Calculated properties

C16H13NO2S (Cc) by HSE06 => calculated VBM–CBM gap 3.12 eV
Y3AgGeS7 (P63) by HSE06 => calculated VBM–CBM gap 2.94 eV
SmYb4O(BO3)3 (Cm) by HSE06 (remark: 4f levels left out) => calculated VBM–CBM gap 1.57 eV
strontium astatide (SrAt2) (P-3m1) by HSE06 => calculated VBM–CBM gap 3.71 eV
TbSF (P4/nmm) by HSE06 (remark: 4f levels left out) => calculated VBM–CBM gap 2.17 eV
orthorhombic NaClO4 (Cmcm) by HSE06 => calculated VBM–CBM gap 7.89 eV
TaNiTe2 (P21/c) by r2SCAN+rVV10 => calculated VBM–CBM gap 0.00 eV
LiAgRhF6 (lithium silver rhodium fluoride) (P-31c) by HSE06 => calculated VBM–CBM gap 0.54 eV
Na5PS4F2 (Amm2) by HSE06 => calculated VBM–CBM gap 3.68 eV
La3Ti4O12 (lanthanum titanium oxide) (Amm2) by HSE06 => calculated VBM–CBM gap 0.00 eV
Ni3GeSe5 (P2/m) by r2SCAN => calculated VBM–CBM gap 0.00 eV
intermetallic In3Ga (Fm-3m) by r2SCAN => calculated VBM–CBM gap 0.00 eV
intermetallic FeCuZn4 (Cmmm) by r2SCAN => calculated VBM–CBM gap 0.00 eV
U(PO4)Cl (Cmcm) by HSE06 => calculated VBM–CBM gap 3.11 eV
Cs2ZnGeS4 (Fddd) by r2SCAN+rVV10 => calculated VBM–CBM gap 3.20 eV
Na2UTi2S6 (sodium uranium titanium sulfide) (C2/m) by HSE06 => calculated VBM–CBM gap 1.05 eV
RbNa2SbBr6 (R3) by HSE06 => calculated VBM–CBM gap 3.97 eV
SbPCl4F6 (P4/n) by HSE06 => calculated VBM–CBM gap 6.40 eV
AgRuF6 (F-43m) by HSE06 => calculated VBM–CBM gap 3.05 eV
CaAuF5 (P-1) by HSE06 => calculated VBM–CBM gap 4.63 eV
Ca2LaScS4 (calcium lanthanum scandium sulfide) (P2/m) by HSE06 => calculated VBM–CBM gap 0.00 eV
CsAtF (I4/mmm) by r2SCAN+rVV10 => calculated VBM–CBM gap 1.54 eV
Ga2GeSb (I-42d) by r2SCAN+rVV10 => calculated VBM–CBM gap 0.00 eV
NaCe3S6 (Cmc21) by HSE06 => calculated VBM–CBM gap 0.56 eV
CuRhBr6 (C2/m) by HSE06 => calculated VBM–CBM gap 0.00 eV
La2H4Po (R-3m) by HSE06 => calculated VBM–CBM gap 2.13 eV
KNa2NiO2 (potassium sodium nickel oxide) (I4/mmm) by HSE06 => calculated VBM–CBM gap 2.96 eV
Sr2SnS3 (strontium tin sulfide) (C2/c) by r2SCAN+rVV10 => calculated VBM–CBM gap 2.19 eV
K3LaNd2Te6 (potassium lanthanum neodymium telluride) (C2/m) by r2SCAN+rVV10 (remark: 4f levels left out) => calculated VBM–CBM gap 1.65 eV
B3AsO6 (C2) by HSE06 => calculated VBM–CBM gap 6.15 eV
La2FeRuAs2O2 (P-4m2) by HSE06 => calculated VBM–CBM gap 0.00 eV
scandium(I) chloride (ScCl) (R-3m) by HSE06 => calculated VBM–CBM gap 0.00 eV